Calculated properties

Compound  Case  Method  Remark  Result
atomic Br adsorbed on Mo(110) precovered with 23.2 B per nm²  1.12 nm² cell  RPBE//rev-vdW-DF2  the same calculation in rev-vdW-DF2 missed its lab check on clean surfaces  adsorption energy ΔE_ads (exothermic negative) -2.21 eV; weakening of adsorption relative to the clean surface (positive if weaker) 1.24 eV
AlH3Br(ads) → AlH3(ads) + Br(ads) on Al-terminated Al3Ta(110)  -  harmonic transition-state theory on rev-vdW-DF2  this method missed its lab check on barriers  decadic logarithm of the forward rate coefficient in s⁻¹ at 200 °C 11.7; decadic logarithm of the forward rate coefficient in s⁻¹ at 300 °C 11.9; decadic logarithm of the forward rate coefficient in s⁻¹ at 400 °C 12.1; lg(k_rev/s⁻¹) at 300 °C, site-normalised, unit coverages 11.0
a-Ga-Zn-O (cation ratio Ga:Zn = 1:1)  O atom (bonded to 2 Ga and 1 Zn; 3.52 Å from the defect) at an O vacancy (charge 0; the missing O was bonded to 2 Ga and 1 Zn; nearest metals Ga at 1.4 Å, Zn at 1.8 Å, Ga at 2.1 Å, Ga at 3.3 Å and Zn at 3.3 Å)  r2SCAN  such values missed their lab check; a learned potential made the glass  ¹⁷O quadrupole coupling C_Q (eQV_zz/h) 5.02 MHz; quadrupole asymmetry parameter η 0.70
O vacancy near the interface of Hf0.5Zr0.5O2 on SiO2 on Si(001)  1.8 Å into the amorphous Hf0.5Zr0.5O2 from interface 3, the second interface of SiO2 with Hf0.5Zr0.5O2, at a site bonded to 1 Hf + 1 Si  HSE06  one site in one model; a metastable level; not converged with the cell's size; a lower structure may be missing; this method missed its lab check  +2/+1 trap level above the silicon valence band edge 0.77 eV; thermodynamic transition level (+2/+1), energy below the conduction band minimum of Si 0.35 eV; Fermi level above the amorphous Hf0.5Zr0.5O2 VBM at which charge states +2 and +1 have equal formation energy 4.03 eV; E_c − E(+2/+1), amorphous Hf0.5Zr0.5O2 1.27 eV; Fermi level above the amorphous SiO2 VBM at which charge states +2 and +1 have equal formation energy 4.63 eV; E_c − E(+2/+1), amorphous SiO2 2.84 eV